formula, system, functional, remark, "E_bind per atom, free-atom reference (positive = stable) [eV]"
"a 6-atom Mn cluster on a free monolayer of MoS2, with one top S in 16 missing", "lowest form found, unreacted with the surface", HSE06+D3(BJ)//r2SCAN+rVV10, the same calculation in r2SCAN+rVV10 missed its lab check, 2.11